Q: What does r2SCAN meta-GGA give for a Ga atom (bonded to 4 O; 3.51 Å from the defect) at an O vacancy holding one H (charge +1; as H on metal; the missing O was bonded to 1 In, 2 Ga and 1 Zn; nearest metals Ga at 1.9 Å, In at 2.4 Å, Zn at 2.5 Å, Ga at 2.6 Å and Ga at 3.5 Å) in a-InGaZnO (In:Ga:Zn = 3:2:1) (remark: such values missed their lab check; a learned potential made the glass)?
A: The ⁷¹Ga NMR quadrupolar coupling parameter C_Q is 4.0 MHz and the EFG tensor asymmetry is 0.31.

Q: What does r2SCAN meta-GGA give for a Ga atom (bonded to 4 O; 3.42 Å from the defect) at an O vacancy holding one H (charge +1; as H on metal; the missing O was bonded to 1 Ga and 3 Zn; nearest metals Zn at 1.7 Å, Zn at 2.0 Å, Ga at 2.1 Å, Zn at 2.9 Å and Ga at 3.4 Å) in amorphous ternary oxide containing gallium and zinc in a mole ratio of 1 to 1 (remark: such values missed their lab check; a learned potential made the glass)?
A: The ⁷¹Ga NMR quadrupolar coupling parameter C_Q is 13.2 MHz and the EFG tensor asymmetry is 0.69.

Task: estimate the LAK on r2SCAN geometries result for a Ga atom (bonded to 4 O; 2.97 Å from the defect) at interstitial H (charge -1; as a hydroxyl; nearest metals Ga at 2.5 Å, Zn at 2.7 Å, In at 2.7 Å, Ga at 3.0 Å and In at 3.0 Å) in a-InGaZnO (In:Ga:Zn = 1:4:1) (remark: such values missed their lab check; a learned potential made the glass; it may ionize in a larger cell; metals trap two of the electrons, and in HSE06 such forms are almost never as stable as charge +1; includes a lasting rearrangement of the glass).
Answer: ⁷¹Ga NMR quadrupolar coupling parameter C_Q 13.9 MHz

Q: What does r2SCAN with semicore states give for a Ga atom (bonded to 6 O at 1.90 to 2.16 Å) in amorphous ternary oxide containing indium and gallium in a mole ratio of 3 to 1 (quenched structure 6, no defects) (remark: such values missed their lab check; a learned potential made the glass)?
A: The ⁷¹Ga NMR quadrupolar coupling parameter C_Q is 13.4 MHz.

Q: What does r2SCAN meta-GGA give for a Ga atom (bonded to 4 O; to 5 O without the defect; 2.21 Å from the defect) at an O vacancy (charge +2; the missing O was bonded to 2 Ga and 1 Zn; nearest metals Ga at 1.9 Å, Ga at 2.2 Å, Zn at 2.5 Å, Ga at 3.4 Å and Ga at 3.5 Å) in amorphous ternary oxide containing gallium and zinc in a mole ratio of 2 to 1 (remark: such values missed their lab check; a learned potential made the glass; the sign means little, as η is near 1)?
A: The ⁷¹Ga NMR quadrupolar coupling parameter C_Q is 19.8 MHz and the EFG tensor asymmetry is 0.92.

Q: What does r2SCAN with semicore states give for a Ga atom (bonded to 5 O at 1.88 to 2.02 Å) in a-InGaZnO (In:Ga:Zn = 1:2:1) (quenched structure 8, no defects) (remark: such values missed their lab check; a learned potential made the glass)?
A: The ⁷¹Ga NMR quadrupolar coupling parameter C_Q is -16.0 MHz.

Task: estimate the HSE06 on r2SCAN geometries result for a Ga atom (bonded to 5 O; to 4 O without the defect; 2.77 Å from the defect) at interstitial H (charge -1; as a hydroxyl; nearest metals Ga at 2.4 Å, Ga at 2.7 Å, In at 2.7 Å, Ga at 2.8 Å and In at 3.2 Å) in amorphous ternary oxide containing indium and gallium in a mole ratio of 1 to 5 (remark: such values missed their lab check; a learned potential made the glass; it may ionize in a larger cell; metals trap two of the electrons, and in HSE06 such forms are almost never as stable as charge +1).
Answer: ⁷¹Ga NMR quadrupolar coupling parameter C_Q -22.1 MHz

Q: What does LAK on r2SCAN geometries give for a Ga atom (bonded to 5 O; to 6 O without the defect; 2.24 Å from the defect) at an O vacancy with one H 3.2 Å away (charge -1; as H on metal; the missing O was bonded to 1 In and 2 Ga; the metals nearest to the vacant site are In at 1.7 Å, Ga at 1.7 Å, Ga at 2.2 Å, Ga at 2.6 Å and Ga at 3.5 Å) in amorphous ternary oxide containing indium and gallium in a mole ratio of 1 to 1 (remark: such values missed their lab check; a learned potential made the glass; metals trap two of the electrons, and in HSE06 such forms are almost never as stable as charge +1; includes a lasting rearrangement of the glass)?
A: The ⁷¹Ga NMR quadrupolar coupling parameter C_Q is -20.5 MHz.

Task: estimate the HSE06 on r2SCAN geometries result for a Ga atom (bonded to 4 O; 2.70 Å from the defect) at an O vacancy (charge 0; the missing O was bonded to 2 In, 1 Ga and 1 Zn; nearest metals Zn at 1.4 Å, In at 1.8 Å, In at 2.3 Å, Ga at 2.7 Å and Ga at 3.8 Å) in a-InGaZnO (In:Ga:Zn = 2:3:1) (remark: such values missed their lab check; a learned potential made the glass).
Answer: ⁷¹Ga NMR quadrupolar coupling parameter C_Q 14.6 MHz

Q: What does LAK on r2SCAN geometries give for a Ga atom (bonded to 5 O; 3.49 Å from the defect) at an O vacancy (charge +2; the missing O was bonded to 4 Zn; nearest metals Zn at 2.1 Å, Zn at 2.6 Å, Zn at 2.8 Å, Zn at 2.9 Å and Ga at 3.5 Å) in a-InGaZnO (In:Ga:Zn = 1:3:6) (remark: such values missed their lab check; a learned potential made the glass)?
A: The ⁷¹Ga NMR quadrupolar coupling parameter C_Q is -6.5 MHz.

Q: What does LAK on r2SCAN geometries give for a Ga atom (neighbours O at 1.83, 1.86 and 1.88 Å; H at 1.56 Å; nearest metal Ga at 2.93 Å; 1.56 Å from the defect) at an O vacancy holding one H (charge -1; as H on metal; the missing O was bonded to 1 In, 2 Ga and 1 Zn; nearest metals Ga at 1.5 Å, Zn at 1.7 Å, In at 2.4 Å, Ga at 2.5 Å and Ga at 2.9 Å) in a-InGaZnO₄ (remark: such values missed their lab check; a learned potential made the glass; it may ionize in a larger cell; metals trap two of the electrons, and in HSE06 such forms are almost never as stable as charge +1; the sign means little, as η is near 1)?
A: The ⁷¹Ga NMR quadrupolar coupling parameter C_Q is 11.6 MHz and the EFG tensor asymmetry is 1.

Q: What does HSE06 on r2SCAN geometries give for a Ga atom (neighbours O at 1.83, 1.86 and 1.88 Å; H at 1.61 Å; nearest metal Ga at 3.05 Å; 1.61 Å from the defect) at an O vacancy holding two H (charge 0; as two H on metals; the missing O was bonded to 1 Ga and 2 Zn; nearest metals Ga at 1.9 Å, Zn at 1.9 Å, Zn at 2.1 Å, Zn at 3.1 Å and Ga at 3.3 Å) in a-InGaZnO (In:Ga:Zn = 1:1:2) (remark: such values missed their lab check; a learned potential made the glass)?
A: The ⁷¹Ga NMR quadrupolar coupling parameter C_Q is -19.2 MHz and the EFG tensor asymmetry is 0.53.